formula	space group	theory	density of states within about 0.2 eV of the Fermi level [states/eV per atom]
PdCu₂Ti₃	P4/mmm, No. 123	WC	1.334